Computed values

r2SCAN run on Ba₇VW₈O₃₂ (No. 1), (01-2)-oriented surface finished: surface energy per unit area = 0.5 J/m2
HSE06 run on Na₂MgBr₄ (No. 139) finished: calculated energy gap = 4.5 eV